Computed values

We ran r2SCAN on Ag1 Au6 Mg1 (P6̄m2, No. 187) and found that its nearest neighbours (Au–Au) is 2.86 Å, its nearest neighbours (Ag–Au) is 2.89 Å and its nearest neighbours (Mg–Au) is 2.89 Å.
When Mg4CdTe5 (P3m1) is calculated with r2SCAN, the r2SCAN gap without the coupling is 2.16 eV.
When gallium(II) telluride (C2/m, No. 12) is calculated with r²SCAN+rVV10, the shear modulus is 8.6 GPa, the Young's modulus is 22.3 GPa, the Poisson ratio is 0.30, the density is 5.00 g/cm³, the hydrostatic bulk modulus is 14.1 GPa and the universal anisotropy index is 8.4. Experiment gives GaTe (monoclinic, C2/m) a density of 5.44 g/cm³.
When Ge1 La2 N1 Sr1 (P4/mmm, No. 123) is calculated with r²SCAN+rVV10, the reflectance (450 nm) is 45 %, the reflectance (550 nm) is 38 %, the reflectance (633 nm) is 39 % and the reflectance (650 nm) is 38 %.
We ran r2SCAN on Ca1 Mg4 Sc1 (C2/m, No. 12) and found that its nearest neighbours (Mg–Mg) is 3.00 Å, its nearest neighbours (Sc–Mg) is 3.18 Å and its nearest neighbours (Ca–Mg) is 3.35 Å.
We ran r2SCAN on Co3 Zr2 (Fdd2, No. 43) and found that its volume is 15.2 Å³ per atom.
When Al1 Mg1 Sr1 (Imma, No. 74) is calculated with r2SCAN, the field gradient Vzz (Sr) is 1.45 ×10²¹ V/m², the field gradient's asymmetry (Sr) is 0.94, the quadrupole coupling size (Sr) is 10.7 MHz, the highest NQR line (Sr) is 1.64 MHz, the field gradient Vzz (Mg) is 0.24 ×10²¹ V/m² and the field gradient's asymmetry (Mg) is 0.51.
We ran r²SCAN+rVV10 on Cl9 Cs3 Pu2 Sr1 (P3̄m1, No. 164) and found that its site moments (Pu) is 5.38 μB.
When C₁₀H₂₈Co₂N₂O₁₈ (P1̄, No. 2) is calculated with r²SCAN+U+rVV10, the bulk over shear modulus is 1.95, the longitudinal sound speed is 4.91 km/s, the transverse sound speed is 2.71 km/s, the mean sound speed is 3.02 km/s, the Debye temperature is 451 K and the minimum lattice thermal conductivity is 1.4 W/(m K).
When Cu1 P2 Sc1 (P4/nmm, No. 129) is calculated with r2SCAN, the electrons per atom (filled shells, Sc 3d) is 2.0, the band centre from the Fermi level (filled shells, Sc 3d) is -2.80 eV, the electrons per atom (filled shells, Cu 3d) is 9.7, the band centre from the Fermi level (filled shells, Cu 3d) is -3.52 eV, the electrons per atom (filled shells, P 3p) is 3.8 and the band centre from the Fermi level (filled shells, P 3p) is -3.81 eV.
We ran r2SCAN on Ba1 Cu1 S3 Sc1 (Cmcm, No. 63) and found that its energy above hull is 0.0 meV/atom, its cohesive energy is 5.03 eV/atom and its density is 4.43 g/cm³.
We ran r2SCAN on Cu4 La2 Sn1 Zn1 (P3̄m1, No. 164) and found that its mean Bader charge (La) is 1.41 e, its mean Bader charge (Cu) is -0.57 e, its mean Bader charge (Zn) is -0.13 e and its mean Bader charge (Sn) is -0.44 e.
We ran r2SCAN on Mg1 O6 Pt1 Sr2 (R3̄, No. 148) and found that its states at the Fermi level is 0.33 per eV per atom.
When Au2 Sc7 Te2 (Imm2, No. 44) is calculated with r2SCAN, the elastic constant (C11) is 115 GPa, the elastic constant (C12) is 64.8 GPa, the elastic constant (C13) is 58.2 GPa, the elastic constant (C22) is 132 GPa, the elastic constant (C23) is 53.6 GPa and the elastic constant (C33) is 115 GPa.
When Co1 Nb2 Pd1 (P4/mmm, No. 123) is calculated with r2SCAN, the permittivity at 633 nm (ε1) is -8.4 and the permittivity at 633 nm (ε2) is 27.
We ran r²SCAN+rVV10 on As1 Bi2 S1 Sr6 (P2₁/c, No. 14) and found that its states at Fermi level with spin-orbit coupling is 0.29 per eV per atom.